First-principles data

formula & space group & system & theory & remark & result \\
\hline
Ag3HBr2 & P-3m1 & - & GGA-PBE & - & hole mass (harmonic mean over directions) 0.251 m_e \\
low-cristobalite gallium phosphate & - & +1.6% uniaxial strain along [010] & GGA-PBEsol & doubtful & hole mass (harmonic mean over directions) 3.572 m_e \\
W$_2$Se$_3$S & - & nanosheet & GGA-PBE & - & hole mass (harmonic mean over directions) 0.442 m_e \\
ilmenite-type zinc metagermanate & - & -1% uniaxial strain along [1-100] & GGA-PBE & doubtful & hole mass (harmonic mean over directions) 2.041 m_e \\
WMoTe4 & P-6m2 & - & r²SCAN+rVV10 & doubtful & hole mass (harmonic mean over directions) 0.535 m_e \\
Mg$_2$TiGeO$_6$ & R3 & -1.6% biaxial strain in the (10-10) plane & PBE+U & doubtful & hole mass (harmonic mean over directions) 1.769 m_e \\
WMo2S6 & Cm & +3% biaxial strain in the (001) plane, other dimensions held & PBE+D3(BJ) & - & hole mass (harmonic mean over directions) 0.823 m_e; energy relative to the unstrained cell 25.96 meV/atom; mean in-plane stress, positive in tension 7.842 GPa \\
MgSnO2 & P4mm & - & r²SCAN+rVV10 & doubtful & hole mass (harmonic mean over directions) 1.629 m_e \\